At the mBEEF level, GdF3 (P63/mmc) shows a highest spin moment of any atom of 6.824 Bohr magnetons.